Computed values

formula	symmetry	functional	calculated smallest direct gap [eV]	calculated energy gap including spin-orbit interaction [eV]
Rb2IBr	R-3m	r²SCAN+rVV10	4.33	4.03
thallium calcium plutonium bromide TlCa2PuBr8	No. 10	r²SCAN+rVV10	0.96	0.81